Computed values

[r²SCAN] interstitial O in a bcc Mo Σ27 (1 -4 1)/(-11 -4 5) asymmetric GB with 35.4° misorientation, site ranked 36 of 87 by stability with a machine-learned interatomic potential (1 = most stable), 0.79 solute atoms/nm² (remark: not checked against measurements): impurity segregation energy from the most stable site in the molybdenum bulk (negative if the impurity is bound) = -1.49 eV